DFT results

Q: What does r2SCAN meta-GGA give for an O atom (bonded to 1 In, 1 Ga and 1 Zn; to 2 In, 1 Ga and 1 Zn without the defect; 2.78 Å from the defect) at an O vacancy holding one H (charge +1; as H on metal; the missing O was bonded to 1 In, 1 Ga and 1 Zn; nearest metals Zn at 1.8 Å, In at 2.0 Å, Ga at 2.5 Å, Ga at 3.3 Å and In at 3.7 Å) in amorphous InGaZnO4 (cooled at 3 K/ps) (remark: not checked against measurements; a learned potential made the glass; without the cell's charged background, about 0.2 eV higher per unit of positive charge; with the core hole its sign may differ)?
A: The initial-state O 1s core-level binding energy shift relative to the O average in the defect-free film is -0.37 eV and the change in the atom's initial-state O 1s binding energy on introducing the defect is 0.14 eV.

Task: estimate the ωB97M-V with measured sublimation enthalpies and rev-vdW-DF2's formation energy of the solid result for the reaction NiCp(NO)(g) + 2 SiH3CH3(g) → NiSi2(s) + 3/4 CpH(g) + 5/8 C2H2(g) + HCN(g) + CO(g) + 41/8 H2(g) (remark: this method missed its lab check).
Answer: ΔH_rxn(298 K) -0.08 eV

Q: What does r2SCAN+rVV10 give for a free-standing (010) film of 6 cation layers cut from polar orthorhombic (Pca21) Hf0.5Zr0.5O2 (polar axis c, Hf and Zr in alternate planes, 2×1 cell, bare, doped with 1 Ti for Hf per 53 Å² cell, dopants in the middle layers) (remark: not checked against measurements)?
A: The mean CN_eff(Ti) is 5.5, the average nearest-neighbor bond length of Ti is 1.962 Å, the average Bader charge of Ti is 2.34 e and the mean change in the vectors of bonds distant from the dopant sites is 0.13 Å.

Task: estimate the PBEsol on r2SCAN geometries result for an added Rh atom in a-CaMgSi2O6 (charge 0, mean over cells) (remark: not checked against measurements; a learned potential made the glass; a lower path may be missing).
Answer: E_m for migration 10 Å away from the lowest-energy site 1.81 eV

Q: What does r2SCAN meta-GGA give for selenium incorporated on the nitrogen sublattice (Se(N)) in YAl3N4 [Cm] (an ordered alloy, on the 2a site with 4 Al neighbours at a mean 2.02 Å)?
A: The nearest-neighbour Se–Al distance, charge state +1 is 2.40 Å and the Se displacement from the ideal lattice site, charge state +1 is 0.11 Å.

Task: estimate the TASK on r2SCAN+rVV10 geometries result for an orthorhombic (Pca2_1) Hf0.5Zr0.5O2(001) ferroelectric capacitor with O-terminated RuO2(100) electrodes at zero bias (8 cation planes thick, ordered alloy, rutile RuO2 strained to fit the film, abrupt single-domain model, polarization counted from cubic fluorite, with 1 O removed for each outermost cation at its top interface, at the bottom electrode) (remark: the same calculation in r2SCAN+rVV10 missed its lab check; an electrode reconstructed; sensitive to spin; includes any change in the interface's bonding).
Answer: Δφ_Bn on switching P from pointing toward the electrode to pointing away from it 1.89 eV

Q: What does HSE06 hybrid DFT give for an interface-adjacent H interstitial in the Al2O3/Al0.25Ga0.75N(0001) heterostructure (2.4 Å into the Al0.25Ga0.75N from interface 2, the N face, (000-1), of Al0.25Ga0.75N against Al2O3, bonded to 1 N at charge +1, bonded to 2 Al + 1 Ga at charge -1, Fermi level at the VBM of Al0.25Ga0.75N, against H2 molecules) (remark: one site in one model; not checked against measurements)?
A: The ΔH_f (q = +1) is -1.69 eV, the ΔH_f (q = 0) is 2.92 eV and the ΔH_f (q = -1) is 4.83 eV.

Task: estimate the ωB97M-V/C-PCM//B3LYP-D4 result for Si-O scission by H3PO4(aq) in SiF3-OTi(OH)3 (Ti silicate cluster) (3 further explicit waters, etchant at 1 mol/L, associative path) (remark: this method missed its lab check; the change with temperature is unreliable; the vibrations don't confirm a saddle; the metal has fewer neighbors than in many solids, so may react far more easily than its film; the metal may hold too few waters; forms with a further bridge, which can be much lower, were left out).
Answer: decadic logarithm of the Eyring–Polanyi rate per bond in s⁻¹ at 80 °C with etchant at 1 mol dm⁻³ 4.6 and decadic logarithm of the Eyring–Polanyi rate per bond in s⁻¹ at 160 °C with etchant at 1 mol dm⁻³ 4.2

Task: estimate the r2SCAN+rVV10 result for an upper-layer-shifted SnSSe/ZrSe2 bilayer, 1/6 of the long diagonal from AbC CaB, with SnSSe on top ordered S-Sn-Se from the bottom (sites lettered from the bottom, anions in capitals, strained to a common lattice, AbC AbC is at 1/3) (remark: not checked against measurements).
Answer: interlayer sliding energy measured from the AbC AbC registry 57.22 meV per unit cell, d_int (distance between the layers' facing atomic planes) 3.429 Å and electrostatic potential offset between vacuum plateaus (top minus bottom) 353.2 mV

Q: What does r2SCAN on HSE06 geometries give for the nitrogen–silicon complex (N(O)–Si(Hf)) in ordered Hf0.5Zr0.5O2 [Pc] (polar orthorhombic phase, Hf and Zr in alternate (001) planes, charge +2, spin 1/2, on the O site with 2 Hf and 2 Zr at a mean 2.19 Å, about C1 symmetry, nucleus: O with 1 Hf at 2.07 Å and 2 Zr at 2.11 to 2.18 Å, 2.51 Å from the atom with the most spin) (remark: in a test radical the isotropic part was over 25% off the all-electron value)?
A: The ¹⁷O isotropic hyperfine coupling constant is -29.2 MHz and the anisotropic ¹⁷O hyperfine coupling constant b (A∥ = a + 2b) is -10.9 MHz.

Q: What does r2SCAN+rVV10 give for KNbO3 perovskite ((110) film at 0% biaxial strain, space group R3m, pseudocubic axes a ≤ b) (remark: not checked against measurements; one mode may be slightly unstable)?
A: The lattice parameter along the a axis is 4.008 Å, the b is 4.009 Å, the lattice parameter c is 4.007 Å, the V per formula unit is 64.38 Å3, the average bond angle at the anions bridging octahedra is 171.6 deg and the maximum deviation of the cell angles from 90° is 0.1 deg.

Task: estimate the DFT (PBEsol) result for antimony cluster (n = 2) on a bare ZrN(100) substrate (unreacted with the surface) (remark: the same calculation in r2SCAN+rVV10 missed its lab check; the program warned about an electronic state).
Answer: E(heaped or upright) − E(flat-lying) 1.36 eV

Task: estimate the RPBE//rev-vdW-DF2 result for Si2H6* → SiH3SiH2* + H* on Si-terminated C54-TiSi2(111) with 5.9 I/nm² preadsorbed (1.36 nm² cell) (remark: not checked against measurements; the surface itself rearranges; the layer rearranges into a higher form than its reference, and a lower one may exist; the layer has a lower arrangement that the search missed).
Answer: reaction energy with each species adsorbed separately 0.57 eV

Task: estimate the ωB97X-D3(BJ) result for an intermediate of the gas-phase protolysis Ru(C2H5)Cp(CO)2 + CH3CH(CH3)OH → Ru(CH3CH(CH3)O)Cp(CO)2 + C2H6 (singlet, in which the incoming O or N is bound to a CO's carbon, off the path).
Answer: entropy relative to the separated reactants at 298 K and 1 bar -182.4 J/(mol K), length of the additional Ru-H bond between the two reactants 1.87 Å, MBO of the extra Ru–H bond between the two reactants 0.19, length of the additional C-O bond between the two reactants 1.38 Å, MBO of the extra C–O bond between the two reactants 0.88 and Σq_Hirshfeld (atoms of reactant 1) 0.01 e

Task: estimate the ωB97X-D3(BJ) result for the gas-phase conversion of SiCl3CH3 to SiCl4 via protonolysis by HCl with release of CH4.
Answer: entropy of reaction at 298 K and 1 bar -18.0 J/(mol K) and zero-point vibrational energy contribution to the heat of reaction 6.9 kJ mol⁻¹

Q: What does LAK on r2SCAN geometries give for an In atom (bonded to 6 O at 2.10 to 2.36 Å) in amorphous In2O3 (defect-free, quenched sample 5) (remark: such values missed their lab check, which had only other elements; a learned potential made the glass)?
A: The ¹¹⁵In quadrupolar coupling constant C_Q is 255 MHz.